Q: What does sX-LDA give for AsW (P4/nmm)?
A: The computed band-gap energy is 0.00 eV.

Task: estimate the r2SCAN meta-GGA result for NaScS2 (R-3m).
Answer: average volume per atom 20.1 Å^3/atom

Q: What does DFT (PBEsol) give for ordered Ga₀.₇₅Al₀.₂₅Sb (Amm2)?
A: The average volume per atom is 28.7 Å^3/atom.

Q: What does r²SCAN+D3(BJ) give for chlorofluoromethane (P2₁)?
A: The min. optical phonon freq. at Γ (imag. as negative) is 56.88 cm^-1.

Q: What does DFT (PBEsol) give for GeSrTe₂ (R3̄m)?
A: The hole effective mass mh* harmonically averaged over directions is 0.477 m₀, the VRH shear modulus G is 27.01 GPa, the Young's modulus (Voigt–Reuss–Hill average) is 67.25 GPa, the elastic tensor component C11 is 75.80 GPa and the elastic tensor component C12 is 18.05 GPa.

Measurements on CoGa (Pm-3m) find a formation enthalpy of -71 kJ/mol, or -0.37 eV/atom (B2).
Task: estimate the LAK result for B2 CoGa (Pm-3m).
Answer: formation energy from the elements -0.03 eV per atom

Measurements on unstrained La3O7Ta (orthorhombic weberite, Cmcm) find a band gap of 4.6 eV.
Task: estimate the RS-DDH result for weberite-type La₃O₇Ta (+0.5% axial strain in the [100] direction).
Answer: computed direct gap Eg,dir 5.678 eV

Task: estimate the PET-OMat-S (machine-learned potential) result for In2NP (P3m1).
Answer: min. optical phonon freq. at Γ (imag. as negative) 29.32 cm^-1

Task: estimate the r2SCAN meta-GGA result for S₂Se₃TeZn₆ (P1).
Answer: static dielectric constant ε0 9.5

Q: What does DFT (PBEsol) give for Bi₂In₂Sn (C2/m) ((100) in-plane biaxial strain of +0.5%) (remark: without LO-TO splitting)?
A: The highest Γ-point phonon frequency is 110 cm^-1.

Task: estimate the HSE06 hybrid DFT result for BrCl₃Fr₆H₂ (Cm) ((100) in-plane biaxial strain of -1.5%).
Answer: computed direct gap Eg,dir 3.608 eV

As measured, MgTe (wurtzite, P63mc) has a density of 3.86 g/cm³ (calculated density).
Task: estimate the r2SCAN meta-GGA result for magnesium telluride (Fm3̄m).
Answer: density ρ 4.804 g cm⁻³, mean nearest-neighbour distance 2.972 angstrom, lattice parameter a 5.944 angstrom and shortest interatomic distance involving Mg 2.972 angstrom

Q: What does DFT (PBEsol) give for Mo₃N₂ (R3̄m) (remark: without LO-TO splitting)?
A: The highest Γ-point phonon frequency is 600 cm^-1.

Task: estimate the EAM (force field) result for Mo3Ag (Pm-3n).
Answer: vL (polycrystal) 6.360 km/s, aggregate shear-wave velocity VS 3.385 km/s and Debye temperature from elastic constants 441.6 K

Q: What does r2SCAN meta-GGA give for CNNb₂W₂ (I4̄m2)?
A: The density ρ is 12.56 g cm⁻³, the mean nearest-neighbour distance is 2.148 angstrom, the lattice parameter a is 4.342 angstrom, the c is 8.127 angstrom and the average Nb-site bond length (3 nearest neighbors) is 2.174 angstrom.

Q: What does r²SCAN+rVV10 give for CaGeI₄ (C2/m)?
A: The formation energy from the elements is -1.34 eV per atom.

Q: What does HSE06 hybrid DFT give for W3Ga (Pm-3n) (remark: doubtful: it includes the strain energy of another functional's geometry)?
A: The formation energy from the elements is 0.06 eV per atom.

Q: What does r2SCAN meta-GGA give for AgLiTe (Pnma) (remark: doubtful)?
A: The me* is 0.19 m₀.

Q: What does vdW-DF2 give for GaGe₃La₂ (C2) (remark: doubtful: it relaxed to a cell whose proportions differ from the given one's by over 8%)?
A: The density of states within about 0.4 eV of the Fermi energy is 0.537 states/eV per atom.

Task: estimate the HISS result for AsIn₆P₃Sb₂ (P3m1) (under uniaxial strain of -1.5% in the [11̄00] direction, other dimensions fixed) (remark: doubtful: the result may have an error that comes from the set-up or the analysis).
Answer: strain energy 2.656 meV/atom and uniaxial stress (+ tensile, − compressive) -1.939 GPa

Task: estimate the DFT-LDA result for PtS₃Se₃Sn₂ (P3m1) (under uniaxial strain of +2.4% in the [0001] direction, other dimensions fixed).
Answer: computed direct gap Eg,dir 0.989 eV

Task: estimate the PBEsol+D3 result for Ag₂CuSbSe₄ (I4̄2m) (remark: doubtful: it includes the strain energy of another functional's geometry).
Answer: formation energy from the elements -0.03 eV per atom

Task: estimate the MACE-MPA-0+D3(BJ) (machine-learned potential) result for Cl₄Cu₂Zn (I4̄2m) (remark: without LO-TO splitting).
Answer: highest Γ-point phonon frequency 278 cm^-1

Q: What does r2SCAN meta-GGA give for L21 Co₂MnSi ((110) in-plane biaxial strain of +1.5%) (remark: without LO-TO splitting)?
A: The highest Γ-point phonon frequency is 334 cm^-1.

Task: estimate the HLE16 result for GeO₄Ti (Cmmm).
Answer: one-third of the trace of the high-frequency dielectric tensor 5.792 and static refractive index n(0) averaged over directions 2.407

Q: What does r²SCAN+rVV10 give for PbS₄Sc₂ (R3̄m)?
A: The formation energy from the elements is -1.75 eV per atom.

Q: What does r2SCAN meta-GGA give for AsSc₂Te (R3̄m)?
A: The basal-plane resistivity scaling figure of merit (ρ0λ) is 14.49 10⁻¹⁶ Ω m² and the c-axis resistivity scaling figure of merit (ρ0λ) is 37.25 10⁻¹⁶ Ω m².

Task: estimate the rVV10 result for NiC2N2SeS (Cm).
Answer: min. optical phonon freq. at Γ (imag. as negative) 103.9 cm^-1

Task: estimate the optB88-vdW result for CaHfN₂ (P4/nmm) (remark: doubtful).
Answer: me* 0.37 m₀

Task: estimate the GFN1-xTB (tight binding) result for ordered Ge₀.₅Si₀.₅C (P6̄m2) (+1.5% axial strain in the [11̄00] direction) (remark: doubtful: it relaxed to a cell whose proportions differ from the given one's by over 8%).
Answer: average volume per atom 18.4 Å^3/atom

Q: What does r²SCAN+SOC give for CN₂Ta₂Ti (P3̄m1)?
A: The average volume per atom is 10.4 Å^3/atom.

Q: What does DFT (PBEsol) give for Ag2Al2Se2TeS (P1) (remark: doubtful)?
A: The one-third of the trace of the high-frequency dielectric tensor is 7.593 and the static refractive index n(0) averaged over directions is 2.756.